First-principles data

crystal & symmetry & system & functional & remark & result & expt. \\
\hline
B3 MgTe & - & +2% uniaxial strain along [001] & GW (G0W0 from r2SCAN) & - & computed smallest direct gap 3.962 eV & unstrained MgTe (zincblende, F-43m): band gap 3.4 eV (direct, low temperature) \\
Zn3SSeTe & Imm2, No. 44 & - & HSE & - & computed band gap 2.12 eV & - \\
AgNiTi$_{4}$ & Cmmm & on the lattice of Ti4PdAg & HSE & without LO-TO splitting & top optical phonon 313 cm-1 & - \\
Ba3Sr2SnS6 & C2 & - & r2SCAN+rVV10+SOC & doubtful & mean electron mass 0.46 m_e & - \\
Cd3SbCl3 & Pm & - & HSE & - & computed band gap 1.27 eV & - \\
Pb2Zn4S5Se & R3m & - & DFT-LDA & - & computed band gap 0.50 eV & - \\
AlBN$_{2}$ & P$\bar{4}$m2 & at 2.5 GPa & r2SCAN-L & - & computed band gap 3.41 eV & - \\
TiGe2 & I4/mmm & on the lattice of WGe2 & SOGGA11 & - & density of states within about 0.2 eV of the Fermi level 0.923 states/eV per atom; mean Fermi velocity 4.173 10⁵ m/s & - \\
BN & Fmm2 & +3% shear strain between [100] and [010] & rVV10 & - & computed band gap 3.40 eV & unstrained BN (hexagonal, P63/mmc): band gap 6.0 eV (direct) \\
Zn$_{2}$HgSSe$_{2}$ & Imm2 & - & GGA-PBEsol & - & bulk modulus 63 GPa & - \\
K2BiO3F & I4mm & on the lattice of K2NbO3F & TPSS & - & computed band gap 0.38 eV & - \\
Al$_{3}$Ag$_{2}$Sr & P6/mmm & - & HSE & - & lowest optical phonon at the zone centre (negative if imaginary) 96.32 cm⁻¹ & - \\
LiLuPdSn & F-43m & on the lattice of LiLuNiSn & r²SCAN & without LO-TO splitting & top optical phonon 383 cm-1 & - \\
Ga$_{3}$In$_{3}$PAs$_{5}$ & Pmm2 & - & mTASK & - & mean electron mass 0.06 m_e & - \\
RbIn4I5 & I4/m & +2.25% biaxial strain in the (001) plane & r²SCAN & - & lowest optical phonon at the zone centre (negative if imaginary) 14.97 cm⁻¹ & - \\
AgLa$_{3}$ & P4/mmm & - & r²SCAN & - & energy of formation -0.12 eV/atom & - \\